Calculated properties

Compound  Space group  Case  Theory  Remark  Substitution energy E_sub [eV]
CuAu-ordered CuInS2  -  phosphorus dopant on an indium site, 1/8 substitution  MACE-MPA-0 (machine-learned potential)  -  2.6
YScIn2N4  P21/m  Sr substituting for Y, 1 in 4  PET-OMat-S+D3(BJ) (machine-learned potential)  -  3.1
MgY2Te4 (magnesium yttrium telluride)  I41/amd  bismuth dopant on a magnesium site, 1/4 substitution  DFT-HSE06  doubtful: it includes the strain energy of another functional's geometry  3.1
intermetallic Ni2AuSn4  R-3m  silver dopant on a nickel site, 1/8 substitution  DFT-PBEsol  -  1.0